DFT results

We ran r2SCAN on interstitial H in amorphous In-Ga-Sn oxide (In:Ga:Sn = 4:1:1) (mean over O sites bonded to 2 In + 1 Ga + 1 Sn) (remark: a learned potential made the glass; not checked against measurements) and found that its energy relative to the average O site (charge +1) is 0.32 eV. When interstitial H in amorphous In-Ga-Sn-Zn oxide (In:Ga:Sn:Zn = 2:1:1:2) (mean over O sites bonded to 1 In + 2 Sn) is calculated with r2SCAN (remark: a learned potential made the glass; not checked against measurements), the energy relative to the average O site (charge +1) is 0.16 eV. We ran r2SCAN on interstitial H in amorphous In-Hf-Zn oxide (In:Hf:Zn = 3:1:2) (mean over O sites bonded to 3 In + 1 Hf) (remark: a learned potential made the glass; not checked against measurements) and found that its energy relative to the average O site (charge +1) is 0.21 eV. When interstitial H in amorphous In-Ti oxide (In:Ti = 5:1) (mean over O sites bonded to 2 In + 2 Ti) is calculated with r2SCAN (remark: a learned potential made the glass; not checked against measurements), the energy relative to the average O site (charge +1) is 0.11 eV.